First-principles data

Formula  Space group  System  Method  Average strain perpendicular to the loading direction [%]
LaYO3  P3m1  under uniaxial strain of -1.2% in the [1-100] direction  GGA-PBE  0.612
NiSi3P4  I-42m  +1.5% uniaxial strain along [110]  DFT-LDA  -0.383
TiVFe2  P4/mmm  under uniaxial strain of +1.2% in the [001] direction  GGA-PBEsol  -0.390
FePd2PtNi4  P4mm  under uniaxial strain of +0.75% in the [001] direction  GGA-PBE  -0.292
4H diamond (C)  P63/mmc  +0.8% uniaxial strain along [0001]  GGA-PBEsol  -0.025
α-Ga2O3  -  under uniaxial strain of -2.4% in the [11-20] direction  GGA-PBEsol  0.817
GeSi7C8  P3m1  under uniaxial strain of -1.5% in the [0001] direction  GGA-PBE  0.140
In4AlP5  R3m  under uniaxial strain of +2% in the [0001] direction  GGA-PBEsol  -0.445
HfTaAlC  P-3m1  under uniaxial strain of +2.4% in the [0001] direction  GGA-PBE  -0.565
Pb6SeTe5  P-3m1  under uniaxial strain of -1% in the [11-20] direction  r²SCAN  0.310
TiCrN2  P3m1  under uniaxial strain of -1.5% in the [0001] direction  GGA-PBE  0.537
SnSi4Ge5  I-4m2  under uniaxial strain of -1% in the [001] direction  GGA-PBEsol  0.295